Simulation summary

Compound & Space group & System & Theory & Result \\
\hline
SrAgGaN & P4/nmm & on the lattice of SrCuGaN & r2SCAN meta-GGA & mean nearest-neighbour distance 2.156 Å; average Ag-site bond length (8 nearest neighbors) 2.639 Å \\
LiInO$_{2}$ (lithium indium oxide) & P3m1, no. 156 & lattice fixed to that of LiTlO$_{2}$ & DFT (PBEsol) & mean nearest-neighbour distance 2.063 Å; average In-site bond length (6 nearest neighbors) 2.246 Å \\